Calculated properties

crystal; system; functional; remark; result
F on N's site with added H near the interface of Si3N4 on the polar faces of GaN; Ga-face GaN(0001)/Si₃N₄, interface no. 1, 1.2 Å on the GaN side; TASK; "one site in one model; one charge is only metastable; includes a wider rearrangement of the stack; its rebonding leaves an atom further out short of a bond; the same calculation in HSE06 missed its lab check"; "+1/0 CTL relative to the GaN VBM 4.33 eV; +1/-1 CTL relative to the GaN VBM 3.66 eV"
an O vacancy with added H near the interface of SiO2 on the polar faces of GaN; 1.2 Å into the amorphous SiO2 from interface 1, the Ga face, (0001), of GaN against SiO2; HSE; "one site in one model; a metastable level; includes a wider rearrangement of the stack; this method missed its lab check"; "+1/0 CTL relative to the GaN VBM 3.13 eV; 0/-1 CTL relative to the GaN VBM 2.65 eV"
an N vacancy near the interface of Al2O3 on GaN(0001); 4.1 Å into the GaN from interface 1, the Ga face, (0001), of GaN against Al2O3; TASK; "one site in one model; the same calculation in HSE06 missed its lab check"; "+1/0 CTL relative to the GaN VBM 2.52 eV; 0/-1 CTL relative to the GaN VBM 2.56 eV"